Compound & Space group & System & Functional & Remark & Result \\
\hline
monoclinic HfO2 & - & magnesium-on-hafnium substitution neighboring a sulfur-on-oxygen substitution, charge +4, at a 3-fold site of O, C1 symmetry, local vibrational mode: the 2nd highest of 2 & HSE06 at r2SCAN's lattice & its lab check passed, but had no case like this & vibrational frequency in the harmonic approximation 1034 cm-1 \\
gas-phase protolysis TaCp(CO)4 + PH3 → Ta(PH2)(CO)4 + CpH & - & - & r2SCAN-D4//ωB97X-D3(BJ) & the same calculation in ωB97M-V missed its lab check on activation energies; the saddle lies below the separated products & enthalpy of the singlet transition state relative to the separated reactants at 298 K 171.4 kJ mol⁻¹ \\
ZrHCp2Cl adsorbed on Al-terminated D023-ZrAl3(110) & - & - & rev-vdW-DF2 & some starts fell apart, so it may be short-lived & d(Zr–H) in the adsorbate 1.89 Å \\
cubic ordered Mg0.125Zn0.875Se & F-43m, #216 & iron interstitial defect, alloy with an ordered atomic arrangement & DFT-HSE06 & a lower state may be missing; this method missed its lab check on levels & ZPL for capture of a valence-band hole (initial charge state +1) 1.29 eV; E_rel (h⁺ capture at q = +1) 0.64 eV; mean phonon energy of the q → q + 1 hole-capture transition with q = +1 21 meV; Huang–Rhys factor (lower bound) for hole capture in the +1 charge state 29.8; classical activation energy for non-radiative capture of a hole by the defect with charge +1 0.17 eV; emission peak energy for radiative hole capture in charge state +1 0.65 eV \\